{"formula": "hexagonal La2O3", "sg": "P-3m1", "case": "Si replacing La (SiLa), charge -1, atom: O with 1 Si at 1.73 Å and 3 La at 2.51 to 2.75 Å, 1.7 Å from the defect", "xc": "r2SCAN", "Bader charge of O (ground state) [e]": -1.55, "change in the Bader charge of O (from the perfect crystal) [e]": -0.19}
{"formula": "hydroxyl-terminated α-Al2O3(0001) at a bridging OH coverage of 15.3 nm⁻²", "case": "surface O atom (bonded to 2 Al, and to Hf of the adsorbate; 0.1 Å below the adsorbate-free surface's top heavy atom; one of 2 alike) beside the adsorbed product of the step O-H* + O-HfCl3* → (O)2HfCl2* + HCl (earlier: HfCl4 binds at O-H and loses Cl as HCl), coverage 0.73 per nm²", "xc": "r2SCAN on r2SCAN+rVV10 geometries", "remark": "the product may have lower forms", "Bader charge of O (ground state) [e]": -1.44, "Bader charge of O (with the core hole, counting its charge) [e]": -0.85, "range of the initial-state O 1s shifts over the like atoms (highest less lowest) [eV]": 0.07}
{"formula": "baddeleyite (ZrO2)", "case": "H–F defect pair (H_i–F_O), charge 0, on the O site with 3 Zr at 2.05 to 2.16 Å, atom: O with 4 Zr at 2.08 to 2.30 Å, 4.0 Å from the defect", "xc": "r2SCAN", "Bader charge of O (ground state) [e]": -1.34, "change in the Bader charge of O (from the perfect crystal) [e]": 0.02}
{"formula": "monoclinic HfO2", "case": "O–H defect pair (O_i–H_i), charge -1", "xc": "r2SCAN", "Bader charge of O (one atom 4.5 Å from the defect's centre) [e]": -1.27}
{"formula": "low quartz (SiO2)", "case": "vacancy–F defect pair (VSi–FO), charge -1", "xc": "r2SCAN", "Bader charge of O (one atom 4.2 Å from the defect's centre) [e]": -1.62, "Bader charge of O (one atom 5.3 Å from the defect's centre) [e]": -1.60}
{"formula": "C-type Y2O3", "case": "vacancy–N defect pair (VO–NO), charge +1", "xc": "r2SCAN", "Bader charge of O (one atom 5.2 Å from the defect's centre) [e]": -1.45, "Bader charge of O (one atom 5.9 Å from the defect's centre) [e]": -1.45}
{"formula": "monoclinic Ga2O3", "case": "H–C defect pair (H_i–C_O), charge -1, on the O site with 3 Ga at 1.84 to 1.94 Å, atom: O with 4 Ga at 1.83 to 2.19 Å, 2.8 Å from the defect", "xc": "r2SCAN", "Bader charge of O (ground state) [e]": -1.31, "change in the Bader charge of O (from the perfect crystal) [e]": 0.00}
{"formula": "gaseous pentaethoxotantalum (Ta(OEt)5)", "case": "O atom (bonded to C and Ta; one of 5 alike), isolated molecule", "xc": "r2SCAN on r2SCAN+rVV10 geometries", "Bader charge of O (ground state) [e]": -1.17, "Bader charge of O (with the core hole, counting its charge) [e]": -0.69, "range of the initial-state O 1s shifts over the like atoms (highest less lowest) [eV]": 0.24}